Computed values

Cd4SeSPo2 in Fmm2 by HSE → calculated band gap 0.50 eV
Hg2Cd3Se4Te in Imm2, under biaxial strain of +1% in the (100) plane by HSE12 → calculated band gap 0.85 eV
Ba3Sc4O9 in R-3, under biaxial strain of -1% in the (0001) plane by HSE (remark: doubtful: the cell's symmetry or starting geometry may have kept it from a lower structure) → calculated band gap 5.03 eV
Cu3Au-type TiPt3, uniaxial strain ∥ [001]: +1% by DFT-LDA → calculated band gap 0.00 eV
Ta2WGe2 in P4/mbm by r2SCAN+SOC → calculated band gap 0.00 eV
Pt7Ni5 in Pmm2 by PBEsol+DMFT → calculated band gap 0.00 eV
FeCu7 in I4/mmm, in the FePd7 lattice by HSEsol → calculated band gap 0.00 eV
ordered In0.5Al0.5As in P3m1, under biaxial strain of -2% in the (11-20) plane by HSE → calculated band gap 1.51 eV
Pb5CdSe3Te3 in P3m1, under biaxial strain of -3% in the (11-20) plane by DFT-LDA → calculated band gap 0.38 eV
KC2N2I in C2/m, uniaxial strain ∥ [010]: -1% by PBEsol+D3 → calculated band gap 4.31 eV
Co4Ni in Immm, under biaxial strain of -1% in the (100) plane by GGA-PBEsol → calculated band gap 0.00 eV
RuPd4NiSi3 in Amm2 by HISS → calculated band gap 0.00 eV
Pt9AuSn2 in P4/mmm, under biaxial strain of +3% in the (001) plane by r²SCAN → calculated band gap 0.00 eV
ordered MoTe1.75Se0.25 in Cm, under biaxial strain of -1.2% in the (100) plane by r2SCAN+rVV10 → calculated band gap 0.89 eV
HfCo2NiSi5 in P3m1, -0.8% uniaxial strain along [0001] by SOGGA → calculated band gap 0.00 eV
WO3 in P4/nmm by GLLB-SC → calculated band gap 2.16 eV; vs measured: WO3 (P21/c): band gap = 2.7 eV (n-type)
ZrTi2N3 in I4/mmm by WC → calculated band gap 0.00 eV
ordered HgS0.5Te0.5 in Pmc2_1, in the Pb2STe lattice by GGA-PBEsol → calculated band gap 0.00 eV
NbS in P-6m2, under biaxial strain of +1% in the (10-10) plane by GGA-PBEsol → calculated band gap 0.00 eV
Ti5Cu3 in P4/mmm by PBEsol+SOC → calculated band gap 0.00 eV
Pb3P2Se6 in P-3, uniaxial strain ∥ [1-100]: +2% by SCAN0 → calculated band gap 2.05 eV
hexagonal GeSb4Te7 in P-3m1 by SCAN+rVV10 (remark: doubtful: the gap is so narrow that the bands may be crossed or inverted) → calculated band gap 0.05 eV; vs measured: GeSb4Te7 (amorphous): optical gap = 0.5 eV (film, optical transmission)
Bi2GeO5 in Cmc2_1, uniaxial [010] strain of -3.6%, laterally clamped by HSE → calculated band gap 3.80 eV; vs measured: Bi2GeO5 (orthorhombic, Cmc21): optical gap = 3.35 eV (powder, nanostructure, from absorption edge near 370 nm, nanosheet microflowers, UV-vis diffuse reflectance)
CoTeMoO6 in P2_12_12 by GW (G0W0 from r2SCAN) (remark: not the ground state) → calculated band gap 2.94 eV